With r2SCAN+rVV10 with spin–orbit coupling, we obtain for Ni adatom on freestanding monolayer 1T-SnSe2 (remark: at one charge the adatom has sunk in, nearly as a split interstitial; such values missed their lab check) a (+2/+1) double donor level above the valence band of -0.59 eV, a (+2/+1) double donor level below the conduction band of 1.67 eV and an ε(+2/+1) vs. vacuum of -6.89 eV.
Calculations on fluorine incorporated on the oxygen sublattice adjacent to zirconium incorporated on the hafnium sublattice in monoclinic HfO2 (charge +1, on the O site with 3 Hf at 2.04 to 2.14 Å) with DFT-r2SCAN yield a Bader partial charge q on one oxygen atom lying 4.1 Å from the defect center of -1.34 e, a Bader partial charge q on one oxygen atom lying 4.7 Å from the defect center of -1.35 e and a Bader partial charge q on one oxygen atom lying 4.8 Å from the defect center of -1.34 e.
With CCSD(T)//ωB97X-D3(BJ), we obtain for the reaction of GeCl2(OH)2 with H2O to form GeCl(OH)3 and HCl in the gas phase an enthalpy of reaction at 298 K of 20.8 kJ/mol.
Calculations on Al(Me-amd)Cl adsorbed on Al/Ru-terminated RuAl(110) (Me-amd: N,N'-dimethylacetamidinate) with rev-vdW-DF2 yield a net atoms-in-molecules (AIM) charge of the adsorbate of 0.54 e, a work-function difference between the surface with and without the adsorbate, one adsorbate per 1.01 nm² of -0.62 eV and an upper end of the adsorbate's harmonic vibrational spectrum of 3047 cm⁻¹.